Computed values

Ag3Te2 (001) (P-421m, tetragonal), 10.2 Å thick by HSE03 -> work function 5.31 eV
La4YSn3 (101) (I4/mcm, tetragonal), 13.9 Å thick by vdW-DF -> work function 2.52 eV
MnAsSe4 (C2/m, monoclinic), nanosheet, 2 ML by r2SCAN+rVV10 -> work function 5.67 eV
Ce2Ru2Al, (010) film, about 10 Å thick, with Lu for the outermost Ce by BEEF-vdW (remark: doubtful: the cells may differ in a second way, such as a distortion that only some of them made, so their differences needn't come from the stated change) -> work function 3.25 eV
Tl2HgSiTe4 (001) (I-42m, tetragonal), 17.5 Å thick by DFT-LDA -> work function 5.29 eV
UMn4P2 (P42/mnm), (100) surface, 10.4 Å film by HISS (remark: doubtful) -> work function 4.62 eV
PtAg (110) (P4/nmm, tetragonal), 5.9 Å thick by r2SCAN+SOC -> work function 4.81 eV
YPd2Si2 (I4/mmm), (100) surface, 12.3 Å film by r2SCAN+SOC -> work function 4.36 eV
Pt3Cu7 (010) (C2/m, monoclinic), 3.7 Å thick by HSE06 hybrid DFT -> work function 4.85 eV
Y2MnGa3 (P63/mmc), (10-10) surface, 14.3 Å film by HSE06 hybrid DFT -> work function 3.07 eV
Co3Zn (11-20) (P-6m2, hexagonal), 7.5 Å thick by DFT (PBEsol) -> work function 4.46 eV
MgRhCuSn (110) (F-43m, cubic), 6.7 Å thick by r2SCAN meta-GGA -> work function 4.34 eV
CuTiGe (100) (I4/mmm, tetragonal), 10.8 Å thick by HSE12 -> work function 4.39 eV
Sr2MgZn (110) (P4/mmm, tetragonal), 5.5 Å thick by rMS-RPBEl -> work function 2.47 eV
VWSn (110) (I4/mmm, tetragonal), 4.5 Å thick by DFT (PBEsol) -> work function 4.67 eV
MoPt4 (100) (I4/m, tetragonal), 6.2 Å thick by GAM -> work function 5.04 eV